When the reaction TiCpCl3* → TiCl3* + (Cp)* on Al-terminated Al3Ti(110) precovered with 17.1 H per nm² (1.4 nm² of surface per periodic cell) is calculated with harmonic transition-state theory on r²SCAN+rVV10//rev-vdW-DF2 (remark: the same calculation in rev-vdW-DF2 missed its lab check on clean surfaces' barriers; the layer rearranges into a higher form than its reference, and a lower one may exist; the search may have missed a lower arrangement of the layer; the path may rise further; only an estimate, as no saddle converged; may be too fast, as any rise to the separated fragments isn't counted), the log10(k_f/s⁻¹) at 200 °C is -1.8, the log10(k_f/s⁻¹) at 300 °C is 0.8 and the log10(k_f/s⁻¹) at 400 °C is 2.6. When the reaction Ni(iPr-amd)2* → Ni(iPr-amd)* + iPr-amd* on Al/Ni-terminated NiAl(110) precovered with 7.3 CH3 per nm² (1.64 nm² cell, iPr-amd: N,N'-diisopropylacetamidinate) is calculated with harmonic transition-state theory on rev-vdW-DF2 (remark: this method missed its lab check on clean surfaces' barriers; the barrier may be too high, as the path starts above the reactants' lowest state; only an estimate, as no saddle converged; may be too fast, as any rise to the separated fragments isn't counted), the log10(k_f/s⁻¹) at 200 °C is -16.3, the log10(k_f/s⁻¹) at 300 °C is -11.4, the log10(k_f/s⁻¹) at 400 °C is -8.0 and the log10 of the probability of reaction per impinging gas molecule at 300 °C, provided the layer does not block it is -21.8. When the reaction Ti(CH3CH(CH3)O)* → Ti(CH3CH(CH2)O)* + H* on Si/Ti-terminated C54-TiSi2(131) (axes a < b < c) is calculated with harmonic transition-state theory on RPBE//rev-vdW-DF2 (remark: the barrier may be too low, as DFT didn't follow the whole path), the log10(k_f/s⁻¹) at 200 °C is 6.6, the log10(k_f/s⁻¹) at 300 °C is 7.6, the log10(k_f/s⁻¹) at 400 °C is 8.3 and the lg(k_rev/s⁻¹) at 300 °C, site-normalised, unit coverages is 10.1. We ran harmonic transition-state theory on optB88-vdW//rev-vdW-DF2 on the reaction SiH3Cl* → SiH2Cl* + H* on Ni/Si-terminated NiSi(111) precovered with 1.9 (Cp) per nm² (1.54 nm² cell) (remark: the same calculation in rev-vdW-DF2 missed its lab check on clean surfaces' barriers; an adsorbed state may be short-lived; the surface itself rearranges) and found that its log10(k_f/s⁻¹) at 200 °C is 9.9, its log10(k_f/s⁻¹) at 300 °C is 10.3 and its log10(k_f/s⁻¹) at 400 °C is 10.6. When the reaction PtCl2(CO)2* → PtCl(CO)2* + Cl* on Si-terminated PtSi(011) (axes b < a < c) precovered with 5.7 Cl per nm² (1.58 nm² of surface per periodic cell) is calculated with harmonic transition-state theory on RPBE//rev-vdW-DF2 (remark: the saddle has no imaginary mode on a rigid slab; the surface itself rearranges; the saddle is mainly another motion than the bond's breaking; may be too fast, as any rise to the separated fragments isn't counted; the reactant is unbound in this method, so this means little), the log10(k_f/s⁻¹) at 200 °C is -25.6, the log10(k_f/s⁻¹) at 300 °C is -19.3 and the log10(k_f/s⁻¹) at 400 °C is -14.8. We ran harmonic transition-state theory on rev-vdW-DF2 on the reaction TiCp2* → Ti(Cp)* + (Cp)* on Si-terminated TiSi(210) (axes b < c < a) (remark: this method missed its lab check on barriers; the surface itself rearranges; DFT didn't follow the whole path) and found that its log10(k_f/s⁻¹) at 200 °C is 5.5, its log10(k_f/s⁻¹) at 300 °C is 6.9 and its log10(k_f/s⁻¹) at 400 °C is 7.9. We ran harmonic transition-state theory on rev-vdW-DF2 on the dissociation of adsorbed Al(CH3)3 into adsorbed Al(CH3)2 and CH3 on I-precovered, Al-terminated θ-CuAl2(001) (6.8 I/nm²) (1.46 nm² of surface per periodic cell) (remark: this method missed its lab check on clean surfaces' barriers; the surface itself rearranges; the layer rearranges into a higher form than its reference, and a lower one may exist; only an estimate, as no saddle converged) and found that its log10(k_f/s⁻¹) at 200 °C is 2.2, its log10(k_f/s⁻¹) at 300 °C is 3.6, its log10(k_f/s⁻¹) at 400 °C is 4.7 and its lg(k_rev/s⁻¹) at 300 °C, site-normalised, unit coverages is 6.0. We ran harmonic transition-state theory on optB88-vdW//rev-vdW-DF2 on the reaction Mo(CO)6* → Mo(CO)5* + CO* on Si-terminated tetragonal MoSi2(112) precovered with 4.8 H per nm² (1.65 nm² of surface per periodic cell) (remark: the same calculation in rev-vdW-DF2 missed its lab check on clean surfaces' barriers; may be too fast, as any rise to the separated fragments isn't counted) and found that its log10(k_f/s⁻¹) at 200 °C is 3.6, its log10(k_f/s⁻¹) at 300 °C is 4.8 and its log10(k_f/s⁻¹) at 400 °C is 5.7. We ran harmonic transition-state theory on optB88-vdW//rev-vdW-DF2 on the reaction Hf(CH3O)(MeCp)2(CH3)* → Hf(CH3O)(MeCp)2* + CH3* on Si-terminated HfSi(210) (axes b < c < a) (remark: the same calculation in rev-vdW-DF2 missed its lab check on barriers) and found that its log10(k_f/s⁻¹) at 200 °C is 6.5, its log10(k_f/s⁻¹) at 300 °C is 7.6, its log10(k_f/s⁻¹) at 400 °C is 8.5, its lg(k_rev/s⁻¹) at 300 °C, site-normalised, unit coverages is 5.4 and its common logarithm of the reaction probability per molecule striking the surface from the gas at 300 °C is 0.0. We ran harmonic transition-state theory on r²SCAN+rVV10//rev-vdW-DF2 on dissociation of adsorbed Al(CH3O)(CH3)2 into adsorbed Al(CH3)2 and CH3O on the Al-terminated (110) surface of D0₂₃ ZrAl3 (remark: the same calculation in rev-vdW-DF2 missed its lab check on barriers) and found that its log10(k_f/s⁻¹) at 200 °C is 5.8, its log10(k_f/s⁻¹) at 300 °C is 7.0, its log10(k_f/s⁻¹) at 400 °C is 7.8, its lg(k_rev/s⁻¹) at 300 °C, site-normalised, unit coverages is 8.1 and its common logarithm of the reaction probability per molecule striking the surface from the gas at 300 °C is 0.0. When the reaction SiCl2F* → SiClF* + Cl* on Co/Si-terminated CoSi2(110) is calculated with harmonic transition-state theory on rev-vdW-DF2 (remark: this method missed its lab check on barriers), the log10(k_f/s⁻¹) at 200 °C is 10.9, the log10(k_f/s⁻¹) at 300 °C is 11.2, the log10(k_f/s⁻¹) at 400 °C is 11.4 and the lg(k_rev/s⁻¹) at 300 °C, site-normalised, unit coverages is 11.6. When SiH3Cl* → SiH3* + Cl* on the Si-terminated tetragonal WSi2(112) surface with 4.0 N(CH3)2/nm² preadsorbed (1.24 nm² of surface per periodic cell) is calculated with harmonic transition-state theory on rev-vdW-DF2 (remark: this method missed its lab check on clean surfaces' barriers; the barrier may be too high, as the path starts above the reactants' lowest state), the log10(k_f/s⁻¹) at 200 °C is -3.7, the log10(k_f/s⁻¹) at 300 °C is -1.1, the log10(k_f/s⁻¹) at 400 °C is 0.7, the lg(k_rev/s⁻¹) at 300 °C, site-normalised, unit coverages is -6.8 and the log10 of the probability of reaction per impinging gas molecule at 300 °C, provided the layer does not block it is -14.0.